Computed values

compound & space group & functional & density of states within about 0.4 eV of the Fermi level [states/eV per atom] \\
\hline
tetragonal PtAg$_2$Au$_3$ & P4mm, no. 99 & GGA-PBE & 0.352 \\